DFT (PBE) run on Rb3NbO8 [I-42m], -1.5% biaxial strain in the (100) plane finished: m_e* = 2.24 m_e